We ran HISS on FeIr2Rh in I-4m2 (remark: without LO-TO splitting) and found that its top zone-centre optical mode is 229 1/cm.

We ran LDA on YNiB2 in Amm2 (remark: without LO-TO splitting) and found that its top zone-centre optical mode is 1035 1/cm.

We ran PBEsol on ZrGa2 in P6/mmm (remark: without LO-TO splitting) and found that its top zone-centre optical mode is 299 1/cm.

Experimentally, Bi2Te3 (R-3m) has a highest zone-centre phonon of 134 cm⁻¹ (single crystal, 298 K, A1g Raman mode, bulk, Raman spectroscopy). We ran LDA on Bi2Te3 in I41md (remark: without LO-TO splitting) and found that its top zone-centre optical mode is 140 1/cm.

We ran PET-OMAD-S+D3(BJ) (machine-learned potential) on KNaZn2P2 in P-3m1 (remark: without LO-TO splitting) and found that its top zone-centre optical mode is 348 1/cm.

We ran PBEsol on ScInSe2 in Amm2 (remark: without LO-TO splitting) and found that its top zone-centre optical mode is 212 1/cm.

We ran HSE06+D3(BJ) on Bi2OS2 in C2/m (remark: without LO-TO splitting) and found that its top zone-centre optical mode is 575 1/cm.

We ran r2SCAN on La4Pd3O8 in I4/mmm (under biaxial strain of +1.6% in the (001) plane) (remark: without LO-TO splitting) and found that its top zone-centre optical mode is 535 1/cm.

When PtPdSe4 in P21/c (under biaxial strain of +1.5% in the (001) plane) is calculated with r2SCAN+rVV10 (remark: without LO-TO splitting), the top zone-centre optical mode is 259 1/cm.

When Cu2InAlS4 in I-42m ([001] axis strained uniaxially by -4.5%) is calculated with AM05 (remark: without LO-TO splitting), the top zone-centre optical mode is 442 1/cm.

We ran PBEsol on Nb in Fd-3m (remark: without LO-TO splitting) and found that its top zone-centre optical mode is 355 1/cm.

We ran PET-OMat-S (machine-learned potential) on LuCuSi in P63mc ((0001)-plane biaxial strain: +3%, cell clamped out of plane) (remark: without LO-TO splitting) and found that its top zone-centre optical mode is 280 1/cm.

We ran PBEsol on Cs2Na2HgAs2 in R-3m (remark: without LO-TO splitting) and found that its top zone-centre optical mode is 238 1/cm.

We ran HSE06+D3 on In2Se2BrI in Cm (on the lattice of In2Te2BrI) (remark: without LO-TO splitting) and found that its top zone-centre optical mode is 251 1/cm.

When In3Al4P4As3 in R3m (at 1 GPa) is calculated with r2SCAN (remark: without LO-TO splitting), the top zone-centre optical mode is 460 1/cm.

We ran r2SCAN on HfTi2Au in P4/mmm (remark: without LO-TO splitting) and found that its top zone-centre optical mode is 225 1/cm.